{"formula": "HfTi2SnS8", "sg": "C2/m", "xc": "DFT-LDA", "N(E) within ~0.4 eV of EF [states/eV per atom]": 0.236}
{"formula": "BaSrSn2Zn2Sb4", "sg": "Cm", "xc": "DFT-LDA", "N(E) within ~0.4 eV of EF [states/eV per atom]": 0.187, "excess enthalpy over a mechanical mixture of Cmc21 BaSnZnSb2 and Cmc21 SrSnZnSb2 [meV per atom]": 3.796}
{"formula": "TaFe2Ni9", "sg": "P4/mmm", "case": "neutral Ni vacancy (site 2 of 4), calculated in a cell of 48 atoms", "xc": "DFT (PBEsol)", "N(E) within ~0.4 eV of EF [states/eV per atom]": 0.747, "spin polarization near EF [%]": -43.07, "net magnetic moment of the simulation cell (spin only) [Bohr magnetons]": 37.68, "highest spin magnetic moment among all atomic sites [Bohr magnetons]": 3.049}
{"formula": "ZrTa2N4", "sg": "Cmcm", "case": "As-for-N substitution (next to 4 Ta), dopant: As, 6.25%", "xc": "r2SCAN meta-GGA", "remark": "doubtful: the cells may differ in a second way, such as a distortion that only some of them made, so their differences needn't come from the stated change", "N(E) within ~0.4 eV of EF [states/eV per atom]": 0.214}